Calculated properties

compound & space group & theory & result \\
\hline
Cu(AsF$_{6}$)$_{2}$ (copper(II) hexafluoroarsenate) & No. 2 & r2SCAN+rVV10 & rigidity modulus 16.8 GPa; tensile modulus 42.2 GPa; ν 0.25; volumetric mass density 4.17 g/cc; bulk modulus B 26.8 GPa; Ranganathan–Ostoja-Starzewski anisotropy index 0.99 \\
YAgO & No. 64 & r²SCAN & C$_{11}$ 73.9 GPa; C$_{12}$ 60.8 GPa; C$_{13}$ 59.6 GPa; C$_{22}$ 180 GPa; C$_{23}$ 53.6 GPa; C$_{33}$ 180 GPa \\
Ni$_{2}$RhSn$_{4}$ & No. 166 & r²SCAN & ΔH$_{f}$ -0.24 eV per atom \\
RbPuSnI6 & P312 & r2SCAN+U & absolute value of the spin moment μ$_{S}$ at the Pu site (SOC included) 4.76 μ_B; net spin moment μ$_{S}$ from a spin-orbit calculation 4.86 μB per formula unit \\